TaTiSb in I4/mmm, No. 139, neutral Ti-site vacancy, 30-site supercell, all Δμ = 0 relative to the elemental phases by TM (remark: doubtful: it includes the strain energy of another functional's geometry) -> formation energy E_f 1.60 eV
Ta5Zr3C8 in C2/m, No. 12, neutral Ta-site vacancy (site 3 of 3), 48-site supercell, all Δμ = 0 relative to the elemental phases by rev-vdW-DF2 (remark: doubtful: it includes the strain energy of another functional's geometry) -> formation energy E_f 7.51 eV